N₂H₄* dissociation to 2 NH₂* on Rh(211) with 1.7 ethylcyclopentadienyl (EtCp) per nm², surface cell area 1.78 nm²
functional: rev-vdW-DF2
remark: this method missed its lab check on clean surfaces' barriers
activation energy from the adsorbed reactant: 0.29 eV
reverse activation barrier from the separately adsorbed products: 2.53 eV

splitting of CH₂CCCCH* into CH₂CCC* + CH* on the mixed cobalt/silicon-terminated CoSi₂(110) surface
functional: r2SCAN+rVV10//rev-vdW-DF2
remark: the same calculation in rev-vdW-DF2 missed its lab check; the surface itself rearranges
activation energy from the adsorbed reactant: 1.39 eV

reaction Ru(acac)3* → Ru(CH₃C(O)CHC(CH₂)O)(acac)2* + H* on Ru(10-15) precovered with 1.2 acac per nm², 1.69 nm² cell, acac: acetylacetonate
functional: optB88-vdW//rev-vdW-DF2
remark: the same calculation in rev-vdW-DF2 missed its lab check on clean surfaces' barriers
activation energy from the adsorbed reactant: 0.37 eV
E_a,app (from the gas-phase reactant): -4.19 eV
change in transition-state energy from the clean surface, with both energies relative to the gas: 0.88 eV

reaction Al(CH3CH(CH2)CH3)(Cp)* → Al(CH3CH(CH2)CH3)* + (Cp)* on Al/Cu-terminated θ-CuAl2(101)
functional: optB88-vdW//rev-vdW-DF2
remark: the same calculation in rev-vdW-DF2 missed its lab check
activation energy from the adsorbed reactant: 0.28 eV

the reaction Ir(hfac)(CO)2* → Ir(hfac)(CO)* + CO* on Ir(111) precovered with 6.2 CH3 per nm², 1.61 nm² cell, hfac: hexafluoroacetylacetonate
functional: r2SCAN+rVV10//rev-vdW-DF2
remark: the same calculation in rev-vdW-DF2 missed its lab check on clean surfaces' barriers
activation energy from the adsorbed reactant: 0.29 eV
E_a,app (from the gas-phase reactant): -2.15 eV
change in transition-state energy from the clean surface, with both energies relative to the gas: 1.18 eV

elementary step CH₃CH(CH₃)OH* → CH₃C(CH₃)OH* + H* on O-covered Mo(110) with 10.7 preadsorbed O atoms per nm², surface cell area 1.12 nm²
functional: rev-vdW-DF2
remark: this method missed its lab check on clean surfaces' barriers; the layer has a lower arrangement that the search missed
activation energy from the adsorbed reactant: 1.38 eV
change in transition-state energy from the clean surface, with both energies relative to the gas: 0.19 eV

reaction Al(CH3)2Cl* → Al(CH3)2* + Cl* on Al-terminated RuAl(100) precovered with 1.9 chd per nm², 1.61 nm² cell, chd: 1,3-cyclohexadiene
functional: rev-vdW-DF2
remark: this method missed its lab check on clean surfaces' barriers
activation energy from the adsorbed reactant: 0.56 eV
E_a,app (from the gas-phase reactant): -1.27 eV